Simulation summary

RPBE on rescaled rev-vdW-DF2 geometries run on Si/Ti-terminated C54-TiSi2(131) with one Si atom 2.8 Å below the surface replaced by Ir, axis convention a < b < c, Ir relaxes away from the substitutional site (remark: the same calculation in rev-vdW-DF2 missed its lab check on pure metals) finished: substitutional energy of Ir at the Si site (μ_Ir and μ_Si from the pure solids) = 0.23 eV, E_seg (vs. equivalent site 4.6 Å deep, negative when this site is preferred) = -0.68 eV